DFT results

Na2TiTeO6 (space group R3, no. 146) by r²SCAN -> volume per atom 12.4 Å³/atom
NbTeSeI2 (space group P-1, no. 2) by r2SCAN+rVV10 -> volume per atom 32.1 Å³/atom